Calculated properties

BaSmCuSe2S in Cmcm was studied in r²SCAN+rVV10, where its effective electron mass in the a direction equals 0.33 m0, its effective electron mass in the b direction equals 0.68 m0 and its electron effective mass along c equals 0.84 m0. Within r²SCAN+rVV10, NaSbI4 in C2/m is found to have an effective electron mass in the b direction of 0.18 m0, an electron effective mass me* at 28° to [101] of 0.47 m0 and an electron effective mass me* at 13° to [10−1] of 2.3 m0. NiAl2GeO6 in R3 was studied in r²SCAN+U, where its DOS effective mass md* of the conduction band equals 13 m0, its electron effective density of states (Nc) at 300 K equals 1.1e+21 cm^-3, its ΔE to next CB (same spin) equals 0.02 eV, its hole effective mass mp* equals 6.8 m0, its hole DOS mass mdh equals 9.2 m0 and its hole effective density of states (Nv) at 300 K equals 7e+20 cm^-3. Mn3GeCl8 in R-3m was studied in r²SCAN+U+rVV10, where its elastic stiffness constant C11 equals 62.8 GPa, its elastic stiffness constant C12 equals 20.4 GPa, its elastic stiffness constant C13 equals 10.9 GPa, its elastic stiffness constant C33 equals 24.7 GPa, its elastic stiffness constant C44 equals 6.6 GPa and its elastic stiffness constant C14 equals 1.4 GPa. RbNaPtCl6 in P312 was studied in r²SCAN+rVV10, where its volume per atom equals 29.8 Å³/atom. ordered Hf0.8Ti0.2C in I4/m was studied in r2SCAN, where its elastic stiffness constant C11 equals 508 GPa, its elastic stiffness constant C12 equals 118 GPa, its elastic stiffness constant C13 equals 112 GPa, its elastic stiffness constant C33 equals 512 GPa, its elastic stiffness constant C44 equals 183 GPa and its elastic stiffness constant C66 equals 188 GPa. Within r²SCAN+rVV10 shifted to the HSE06 gap, Cs2Ce2SnS6 in C2/m is found to have a computed absorption edge offset above Eg of 0.16 eV, a direct absorption onset at α = 10 μm⁻¹ of 1.86 eV, an optical absorption coefficient for vertical transitions at a wavelength of 589 nm of 0.89 per μm and a theoretical maximum power conversion efficiency of a 0.5 μm thick solar cell from direct absorption of 23.1 %. Ba2RhTeO6 in R-3m was studied in r2SCAN, where its DOS effective mass md* of the conduction band equals 4.3 m0, its electron effective density of states (Nc) at 300 K equals 2.2e+20 cm^-3, its energy separation to the next conduction band equals 0.11 eV, its hole effective mass mp* equals 0.40 m0, its hole DOS mass mdh equals 0.50 m0 and its hole effective density of states (Nv) at 300 K equals 8.9e+18 cm^-3. Ti2Pt8Ge in Immm was studied in r2SCAN, where its volume per atom equals 15.5 Å³/atom. NaLiYCl5 in C2/c was studied in r²SCAN+rVV10 shifted to the HSE06 gap, where its refractive index nc at 589 nm equals 1.67, its index of refraction along b at a wavelength of 589 nm equals 1.69 and its refractive index at 589 nm normal to the bc plane equals 1.70. LaRuGa4 in Pmma was studied in r2SCAN, where its electron occupation of the 5d subshell per lanthanum atom equals 2.2, its barycentre of the filled part of the La 5d band referenced to the Fermi energy equals -2.46 eV, its electron occupation of the 4f subshell per lanthanum atom equals 0.2, its barycentre of the filled part of the La 4f band referenced to the Fermi energy equals -1.32 eV, its electron occupation of the 4d subshell per ruthenium atom equals 7.5 and its barycentre of the filled part of the Ru 4d band referenced to the Fermi energy equals -2.34 eV. AuCu3-type PrSn3 was studied in r2SCAN, where its shear modulus G equals 20.7 GPa, its Young's modulus equals 55.6 GPa, its Poisson's ratio equals 0.35, its density equals 7.56 g/cm^3, its K equals 60.5 GPa and its universal anisotropy index A^U equals 1.3. Within r²SCAN+rVV10, BaSnSeS in P6_3mc is found to have a DOS effective mass md* of the conduction band of 5.9 m0, an electron effective density of states (Nc) at 300 K of 3.6e+20 cm^-3, an energy separation to the next conduction band of 0.00 eV, a hole effective mass mp* of 0.22 m0, a hole DOS mass mdh of 0.33 m0 and a hole effective density of states (Nv) at 300 K of 4.8e+18 cm^-3. ScCuGa5 in P4/mmm was studied in r2SCAN, where its electron occupation of the 3d subshell per scandium atom equals 2.1, its barycentre of the filled part of the Sc 3d band referenced to the Fermi energy equals -2.56 eV, its electron occupation of the 3d subshell per copper atom equals 9.6, its barycentre of the filled part of the Cu 3d band referenced to the Fermi energy equals -4.33 eV, its electron occupation of the 4s subshell per gallium atom equals 1.1 and its barycentre of the filled part of the Ga 4s band referenced to the Fermi energy equals -6.67 eV. Y2Ag3SnS6 in C2/m was studied in r2SCAN, where its E_f equals -1.11 eV/atom. Co2B in I4/mcm was studied in r2SCAN, where its ρλ figure of merit along the worst transport axis equals 16.0 ×10⁻¹⁶ Ω m² and its degree of transport spin polarisation equals 51 %. Within r2SCAN, Mg2Cu3Au4 in C2/m is found to have an electronic density of states N(EF) with SO coupling of 0.25 per eV per atom. Rb2NiPt2O6 in C2/m was studied in r²SCAN+U shifted to the HSE06 gap, where its long-wavelength limit of the optical refractive index n∞ equals 2.15, its high-frequency dielectric constant equals 4.61, its refractive index at 589 nm equals 2.23, its Δn (long-wavelength limit) equals 0.281, its Δn at 589 nm equals 0.326 and its Abbe number (νd) equals 19. Within r2SCAN, ScRu2In in P4/mmm is found to have a volume per atom of 16.3 Å³/atom. Within r2SCAN, SrRhAs2 in Cmcm (remark: metallic, and in good metals electrons carry most of the heat) is found to have a B/G of 2.92, a vl of 4.31 km/s, a transverse acoustic velocity of 2.09 km/s, an average speed of sound of 2.35 km/s, a Debye temperature of 252 K and a κph,min of 0.61 W m-1 K-1. Within r²SCAN+rVV10, InGa2Sb3 in Cc is found to have an average Bader volume of In of 26.9 Å3, an average Bader volume of Ga of 20.8 Å3 and an average Bader volume of Sb of 37.9 Å3. Ag4Sn in I4/m was studied in r2SCAN, where its reflectance at 450 nm equals 69 %, its reflectance at 550 nm equals 69 %, its reflectance at 633 nm equals 73 % and its reflectance at 650 nm equals 74 %. CaNi2Ga2 in P4/nmm was studied in r2SCAN, where its nearest-neighbour bond length d(Ni–Ga) equals 2.37 angstrom and its nearest-neighbour bond length d(Ca–Ni) equals 3.12 angstrom. Within r2SCAN, EuCu4P3 in P4/mmm is found to have an EFG Vzz (Eu) of 0.84 ×10²¹ V/m², an EFG asymmetry parameter η at the Eu site of 0.00, a Eu NQCC (absolute value) of 18.3 MHz, a highest NQR transition frequency for Eu of 5.49 MHz, an EFG Vzz (Cu) of 1.17 ×10²¹ V/m² and an EFG asymmetry parameter η at the Cu site of 0.52.